Task: estimate the PBEsol on HSE06 geometries result for Ti_{Hf}–F_{O} in baddeleyite-type HfO2 (charge -1, spin 1, on the O site with 3 Hf at a mean 2.08 Å, about C1 symmetry, nucleus: Hf with 7 O at 2.06 to 2.25 Å, 4.0 Å from the atom with the most spin) (remark: hardly checked against measurements for such a metal; the isotropic part lacks core polarization).
Answer: A_iso(¹⁷⁷Hf) 3.50 MHz and dipolar ¹⁷⁷Hf hyperfine coupling constant T (A∥ = a_iso + 2T) 0.27 MHz